Computed values

DFT (LDA) predicts that 3R-TaS2 in R3m, No. 160 has a mean density of states in a window of roughly ±0.4 eV centred on EF of 0.653 states/eV per atom.
DFT-PBEsol predicts that Ag2Cu in Fmmm, No. 69 has a mean density of states in a window of roughly ±0.2 eV centred on EF of 0.276 states/eV per atom.
SevenNet-0 (machine-learned potential) predicts that Mo2CrRuN4 in P3m1 (remark: doubtful: the cell is unstable against strain in DFT) has a VRH shear modulus G of 86.64 GPa, an E_VRH of 239.7 GPa, an elastic stiffness constant C11 of 485.8 GPa, an elastic stiffness constant C12 of 295.9 GPa, an elastic stiffness constant C13 of 221.9 GPa and an elastic stiffness constant C33 of 633.6 GPa.
DFT (r2SCAN) gives calcium incorporated on the potassium sublattice (CaK) in K2AuBr4 in P4/mmm, No. 123 (1 of 8 replaced) a ΔE_sub of -1.6 eV.
DFT-PBEsol gives MgNi2AuN in P4/mmm an elastic stiffness constant C33 of 248.5 GPa, an elastic stiffness constant C44 of 45.96 GPa and a ν_VRH of 0.346.
LAK gives a neutral Ge vacancy in NaGeCl3 in R3c (30-atom cell, from the pure elements) (remark: doubtful: the cell isn't fully relaxed) a ΔEf of 1.4 eV.
HSE06+D3(BJ) gives a sheet of Cu2VS4 in P-42m, No. 111 (1 ML) a work function φ of 6.5 eV.
hybrid DFT (HSE06) predicts that NiAgCu4(10-10) in P-3m1, No. 164 (4.5 Å thick film) has a mean density of states in a window of roughly ±0.2 eV centred on EF of 0.229 states/eV per atom, a spin polarization ratio near the Fermi energy of -6.91 % and a largest local spin magnetic moment μ_spin of 0.964 μB.
r2SCAN+D3(BJ) gives vanadium incorporated on the zirconium sublattice in Ruddlesden-Popper Ba2ZrO4 (1 of 5 replaced) a calculated maximum bandgap in the neighbourhood of the Fermi energy of 1.380 eV and a calculated E_gap (HOMO-LUMO) of 1.093 eV.
DFT-PBEsol predicts that the (11-20) surface of Li3SmBi2 in P-3m1 (9.4 Å film) has a work function φ of 3.9 eV.
DFT-PBEsol gives ZrNbCN in P3m1 a mean density of states in a window of roughly ±0.4 eV centred on EF of 0.230 states/eV per atom.
HISS gives the (001) surface of BeP2 in C2/c (3.7 Å film) an ionisation energy of 3.9 eV.